the reaction Ru(CH2CHCHCH2)(PhEt)(g) + 11/3 O3(g) → Ru(s) + PhEt(g) + 4 CO2(g) + 3 H2O(g) (PhEt: ethylbenzene) was studied in optB88-vdW//rev-vdW-DF2 (remark: this method missed its lab check, putting depositions too far uphill), where its ΔE_rxn (electronic) equals -29.36 eV, its ΔG_rxn (200 °C, each gas at 1 bar) equals -31.51 eV, its ΔG_rxn (300 °C, each gas at 1 bar) equals -31.99 eV and its ΔG_rxn (400 °C, each gas at 1 bar) equals -32.47 eV. the reaction Co(acac)2(g) + 2 SiH3CH3(g) → CoSi2(s) + 2 C2H4(g) + 2 C2H2(g) + 4 CO(g) + 7 H2(g) (acac: acetylacetonate) was studied in RPBE//rev-vdW-DF2 (remark: this method missed its lab check, putting depositions too far uphill), where its ΔE_rxn (electronic) equals 9.84 eV, its ΔG_rxn (200 °C, each gas at 1 bar) equals 0.47 eV, its ΔG_rxn (300 °C, each gas at 1 bar) equals -1.18 eV and its ΔG_rxn (400 °C, each gas at 1 bar) equals -2.84 eV. Within RPBE//rev-vdW-DF2, the reaction Rh(acac)(CO)2(g) + 3 N2H4(g) → Rh(s) + 4 CO(g) + 7/2 H2(g) + 3 N2(g) + 3 CH4(g) (acac: acetylacetonate) (remark: this method missed its lab check, putting depositions too far uphill) is found to have a ΔE_rxn (electronic) of -0.74 eV, a ΔG_rxn (200 °C, each gas at 1 bar) of -8.36 eV, a ΔG_rxn (300 °C, each gas at 1 bar) of -9.64 eV and a ΔG_rxn (400 °C, each gas at 1 bar) of -10.94 eV. Within RPBE//rev-vdW-DF2, the reaction Ir(EtCp)(cod)(g) + 9/4 CH3OH(g) → Ir(s) + 15/2 C2H4(g) + 9/4 CO(g) (cod: 1,5-cyclooctadiene) (remark: this method missed its lab check, putting depositions too far uphill) is found to have a ΔE_rxn (electronic) of 3.73 eV, a ΔG_rxn (200 °C, each gas at 1 bar) of -2.28 eV, a ΔG_rxn (300 °C, each gas at 1 bar) of -3.39 eV and a ΔG_rxn (400 °C, each gas at 1 bar) of -4.49 eV. Within optB88-vdW//rev-vdW-DF2, the reaction MoH2(EtCp)2(g) + 14 H2O(g) → Mo(s) + 14 CO(g) + 24 H2(g) (remark: this method missed its lab check, putting depositions too far uphill) is found to have a ΔE_rxn (electronic) of 22.90 eV, a ΔG_rxn (200 °C, each gas at 1 bar) of 3.38 eV, a ΔG_rxn (300 °C, each gas at 1 bar) of 0.35 eV and a ΔG_rxn (400 °C, each gas at 1 bar) of -2.72 eV. Within r²SCAN+rVV10//rev-vdW-DF2, the 1:3 reaction of gaseous MoI4 and SiH3N(CH3)2 yielding one formula unit of solid MoSi2 plus SiI4(g), 3 HN(CH3)2(g) and 3 H2(g) (remark: this method missed its lab check, putting depositions too far uphill) is found to have a ΔE_rxn (electronic) of -2.47 eV, a ΔG_rxn (200 °C, each gas at 1 bar) of -3.70 eV, a ΔG_rxn (300 °C, each gas at 1 bar) of -3.98 eV and a ΔG_rxn (400 °C, each gas at 1 bar) of -4.25 eV. the reaction [ScI3]2(g) → 2 ScI3(s) was studied in rev-vdW-DF2 (remark: this method missed its lab check, putting depositions too far uphill), where its ΔE_rxn (electronic) equals -2.71 eV, its ΔG_rxn (200 °C, each gas at 1 bar) equals -1.58 eV, its ΔG_rxn (300 °C, each gas at 1 bar) equals -1.35 eV and its ΔG_rxn (400 °C, each gas at 1 bar) equals -1.13 eV. the reaction NbBr5(g) + Si2Cl6(g) + 11/2 H2(g) → NbSi2(s) + 5 HBr(g) + 6 HCl(g) was studied in rev-vdW-DF2 (remark: this method missed its lab check, putting depositions too far uphill), where its ΔE_rxn (electronic) equals 6.37 eV, its ΔG_rxn (200 °C, each gas at 1 bar) equals 3.77 eV, its ΔG_rxn (300 °C, each gas at 1 bar) equals 3.25 eV and its ΔG_rxn (400 °C, each gas at 1 bar) equals 2.74 eV. the reaction Pt(CH3)2(CO)2(g) + 1/2 Si2H6(g) → PtSi(s) + 2 CO(g) + 3/2 H2(g) + 2 CH3(g) was studied in r²SCAN+rVV10//rev-vdW-DF2 (remark: this method missed its lab check, putting depositions too far uphill), where its ΔE_rxn (electronic) equals 2.22 eV, its ΔG_rxn (200 °C, each gas at 1 bar) equals -0.59 eV, its ΔG_rxn (300 °C, each gas at 1 bar) equals -1.10 eV and its ΔG_rxn (400 °C, each gas at 1 bar) equals -1.60 eV. Within r²SCAN+rVV10//rev-vdW-DF2, the reaction 8/7 MoSi2(s) + MoCl4(g) → 3/7 Mo5Si3(s) + SiCl4(g) (remark: this method missed its lab check, putting depositions too far uphill) is found to have a ΔE_rxn (electronic) of -2.03 eV, a ΔG_rxn (200 °C, each gas at 1 bar) of -1.86 eV, a ΔG_rxn (300 °C, each gas at 1 bar) of -1.82 eV and a ΔG_rxn (400 °C, each gas at 1 bar) of -1.79 eV. Within rev-vdW-DF2, the reaction Ni(Me-amd)2(g) + 2 SiH3N(CH3)2(g) → NiSi2(s) + 2 CH3NC(CH3)NCH2(g) + 2 CH3NCH2(g) + 5 H2(g) (Me-amd: N,N'-dimethylacetamidinate) (remark: this method missed its lab check, putting depositions too far uphill) is found to have a ΔE_rxn (electronic) of 3.38 eV, a ΔG_rxn (200 °C, each gas at 1 bar) of -1.08 eV, a ΔG_rxn (300 °C, each gas at 1 bar) of -1.84 eV and a ΔG_rxn (400 °C, each gas at 1 bar) of -2.61 eV. Within RPBE//rev-vdW-DF2, the reaction 3/2 [RhCl(PF3)2]2(g) + 11/2 SiH4(g) → Rh3Si4(s) + 6 PF3(g) + 3/2 SiCl2(g) + 11 H2(g) (remark: this method missed its lab check, putting depositions too far uphill) is found to have a ΔE_rxn (electronic) of -2.23 eV, a ΔG_rxn (200 °C, each gas at 1 bar) of -10.32 eV, a ΔG_rxn (300 °C, each gas at 1 bar) of -11.83 eV and a ΔG_rxn (400 °C, each gas at 1 bar) of -13.34 eV.